{"formula": "C_Si at the coincidence-site interface between C54 TiSi2(001) and TiN(111) terminated by Ti", "case": "1 solute per 1.38 nm², 7:19 surface-cell coincidence, twist 4.2°, TiN strain -3.1% and -3.6%, axes set so that a < b < c", "xc": "DFT-r2SCAN", "remark": "not checked against measurements; an idealized interface, with no sites tried inside the TiN; may not be fully relaxed; the host has moments that may be an artifact; the interface was relaxed in a higher electronic state; the solute relaxes over 1 Å off that site", "segregation energy from its most stable form, off the lattice sites beside an empty Si site, in bulk TiSi2 (negative if bound) (most stable site) [eV]": -2.31}
{"formula": "C substituting for Si at the (011) twin boundary in C54 TiSi2", "case": "one solute atom per 1.13 nm², with a the shortest axis and c the longest", "xc": "DFT-r2SCAN", "remark": "not checked against measurements", "segregation energy from its most stable form, off the lattice sites beside an empty Si site, in bulk TiSi2 (negative if bound) (most stable site) [eV]": -0.54}
{"formula": "C_Si at the coincidence-site interface between C54 TiSi2(001) and bilayer graphene", "case": "area per solute 0.59 nm², surface cells matched 1:4, θ = 0.1°, ε_graphene = -2.8% and -3.4%, a < b < c convention", "xc": "RPBE+D4", "remark": "not checked against measurements; an idealized interface, with no sites tried inside the graphene", "segregation energy from its most stable form, off the lattice sites beside an empty Si site, in bulk TiSi2 (negative if bound) (most stable site) [eV]": -2.32}